CCSD(T)//ωB97X-D3(BJ) predicts that gaseous HfBr (name: hafnium monobromide) (remark: not checked against measurements) has a vertical electron affinity EA_v of 0.49 eV, an EA (adiabatic) of 0.59 eV and an anion vertical detachment energy of 0.68 eV.

HSE06 ΔSCF on r2SCAN+rVV10 geometries gives an N atom (in C4H12N2Sn; bonded to 2 C and Sn; N-C 1.44 to 1.45 Å, N-Sn 2.02 Å) of reacted Sn(NMe2)4 (split into C4H12Cl2N2Sn (with Cl2 from the slab, with no bond to the surface) and 2 × C2H6N (on Si)) on dimerized Si(100) (2×1) with a monolayer of Cl, one on each dimer atom (coverage 0.85 × 10¹⁴ cm⁻²) (remark: not checked against measurements; other products may be lower) a N 1s core-level shift (CLS) referenced to N with 2 C and one Sn as bonded neighbors in the isolated Sn(NMe2)4 molecule of 0.14 eV.